At the PBEsol+DMFT level, tetragonal WCr2PtC in P4/mmm ((001) in-plane biaxial strain of +1%) shows a largest local d moment surviving at long times in the paramagnet of 0.933 Bohr magnetons, a highest instantaneous on-site magnetic moment of the d electrons of 2.224 Bohr magnetons and a m*/m_band of 1.795.